Simulation summary

When a single Rh adatom on Cu(111) (unreacted with the surface) is calculated with DFT (PBEsol) (remark: the same calculation in r2SCAN+rVV10 missed its lab check), the adsorption energy relative to the isolated gas-phase atom (positive = exothermic) is 4.18 eV.
When a single Co adatom on θ-TaN(0001), with a full layer of NH in the places of the next N (unreacted with the surface) is calculated with RPBE (remark: the same calculation in r2SCAN+rVV10 missed its lab check; an idealized termination), the adsorption energy relative to the isolated gas-phase atom (positive = exothermic) is 2.00 eV.
When a single Nb adatom on Si(111), with one H on each top Si atom (including any reaction with the surface) is calculated with HSE06+D3(BJ)//r²SCAN+rVV10 (remark: the same calculation in r2SCAN+rVV10 missed its lab check; it reacts with the surface, and a lower structure may well be missing), the adsorption energy relative to the isolated gas-phase atom (positive = exothermic) is 3.50 eV.
We ran rev-vdW-DF2 on a Pt adatom on bare AlN(10-10) (unreacted with the surface) (remark: the same calculation in r2SCAN+rVV10 missed its lab check; the program warned about an electronic state) and found that its adsorption energy relative to the isolated gas-phase atom (positive = exothermic) is 4.21 eV.